Calculated properties

Compound	Case	Method	Remark	C_Q (e²qQ/h) of ¹⁷O [MHz]
amorphous InGaZnO4 of low density (5.53 g/cm³)	O atom (bonded to 1 In, 2 Ga and 1 Zn; 3.51 Å from the defect) at an O vacancy (charge 0; the missing O was bonded to 2 In and 1 Ga; nearest metals In at 1.5 Å, Ga at 1.7 Å, In at 2.5 Å, Zn at 3.2 Å and In at 3.5 Å)	HSE06 on r2SCAN geometries	such values missed their lab check; a learned potential made the glass	-3.75